GaAs(110):OH,H (OH on each top Ga, H on each top As), recoil ejection of OH from the surface, entire OH fragment knocked perpendicularly away from the surface, initially held by 1 O–Ga bond with its O atom 0.49 Å lower than the highest atom, lateral cell area 1.35 nm², 0 K / r2SCAN / pre-recoil O–Ga bond distance between the kicked species and the surface 1.82 angstrom / pre-kick O-H bond length in the group 0.97 angstrom / sum of Bader charges over the group's atoms prior to recoil -0.64 e / Bader charge on the kicked O atom before the kick -1.26 e / average Bader charge on the bonded Ga neighbours prior to recoil 1.09 e